Simulation summary

| formula | system | theory | ZPE correction [eV] |
|---|---|---|---|
| gaseous SnCl3(NiPr2)⁻ | doublet, anion of: trichloro(diisopropylamido)tin | ωB97X-D3(BJ) | 5.395 |